Simulation summary

ωB97M-V//ωB97X-D3(BJ) gives the gas-phase oxygen atom transfer (OAT) reaction of PtCl2(CO) with N2O forming PtOCl2(CO) and N2 an Eckart tunnelling correction κ at 100 °C for the highest transition state in the singlet channel of 2, an Eckart tunnelling correction κ at 200 °C for the highest transition state in the singlet channel of 1.5, an Eckart tunnelling correction κ at 300 °C for the highest transition state in the singlet channel of 1.3 and an Eckart tunnelling correction κ at 400 °C for the highest transition state in the singlet channel of 1.2.
ωB97M-V//ωB97X-D3(BJ) gives the gas-phase protolysis WH2Cp2 + HCl → WHCp2Cl + H2 an Eckart tunneling correction factor for the highest transition state at 100 °C of 1.3, an Eckart tunneling correction factor for the highest transition state at 200 °C of 1.2, an Eckart tunneling correction factor for the highest transition state at 300 °C of 1.1 and an Eckart tunneling correction factor for the highest transition state at 400 °C of 1.1.
ωB97M-V//ωB97X-D3(BJ) predicts that the gas-phase conversion of SiCl(CH3)3 to Si(CH3)3(OCH3) via protonolysis by CH3OH with release of HCl has an Eckart tunneling correction factor for the highest transition state at 100 °C of 1, an Eckart tunneling correction factor for the highest transition state at 200 °C of 1, an Eckart tunneling correction factor for the highest transition state at 300 °C of 1 and an Eckart tunneling correction factor for the highest transition state at 400 °C of 1.
ωB97M-V//ωB97X-D3(BJ) gives the exchange reaction Rh(CH2CHCH2)(CO)2(g) + BH3(g) → RhH(CO)2(g) + BH2CH2CHCH2(g) an Eckart tunneling correction factor for the highest transition state at 100 °C of 1, an Eckart tunneling correction factor for the highest transition state at 200 °C of 1, an Eckart tunneling correction factor for the highest transition state at 300 °C of 1 and an Eckart tunneling correction factor for the highest transition state at 400 °C of 1.